First-principles data

When ordered Mg<sub>0.4</sub>Cd<sub>0.6</sub>Se<sub>0.4</sub>S<sub>0.6</sub> [Cm, monoclinic] is calculated with HSE06 hybrid DFT (remark: doubtful: it includes the strain energy of another functional's geometry), the formation energy referenced to the Cm phases of Mg<sub>2</sub>Cd<sub>3</sub>Se<sub>5</sub> and Mg<sub>2</sub>Cd<sub>3</sub>S<sub>5</sub> is 3.500 meV atom⁻¹.